DFT results

Zr2TiC3 (zirconium titanium carbide) (space group P-3m1)
functional: phonons alone in r²SCAN, at 300 K
electron mean free path λ (300 K): 18.4 nm
phonon-limited electrical resistivity at 300 K (r2SCAN, including any spin-orbit correction): 17.46 uOhm cm

rock salt NdSb
functional: phonons alone in PBEsol, at 300 K
electron mean free path λ (300 K): 26.7 nm

Sc2WC2 (space group C2/m)
functional: phonons alone in PBEsol, at 300 K
electron mean free path λ (300 K): 4.6 nm

V6Mo intermetallic (space group R-3)
functional: phonons alone in PBEsol, at 300 K
electron mean free path λ (300 K): 2.5 nm

Ta5Ge3 (tantalum germanide) (space group I4/mcm)
functional: the Boltzmann equation for a metal (on r²SCAN's electron-phonon coupling, with PBEsol's spin-orbit correction)
electron mean free path λ (300 K): 4.6 nm
electron-phonon resistivity ρ_e-ph at T = 300 K: 41.74 uOhm cm
r2SCAN square-wire resistivity ρ (w = 8 nm, T = 300 K, any SOC correction included): 55.1 uOhm cm
electron Drude lifetime τ_D at T = 300 K from r2SCAN, with spin–orbit correction if any: 9.1 fs
resistivity anisotropy ρ_max/ρ_min (r2SCAN, with any spin-orbit correction): 1.21
minimum over directions of the phonon-limited resistivity ρ at 300 K (r2SCAN, with SOC correction if any): 39.34 uOhm cm
experimental value: resistivity = 159.9 μΩ cm (α, 298 K)

Y2AsS (space group R-3m)
functional: phonons alone in PBEsol, at 300 K
electron mean free path λ (300 K): 9.9 nm

CaZnAl3 intermetallic (space group I4mm)
functional: phonons alone in PBEsol, at 300 K
electron mean free path λ (300 K): 22.2 nm

NbVP (niobium vanadium phosphide) (space group Pnma)
functional: phonons alone in r²SCAN, at 300 K
electron mean free path λ (300 K): 3.3 nm
electron-phonon resistivity ρ_e-ph at T = 300 K: 37.74 uOhm cm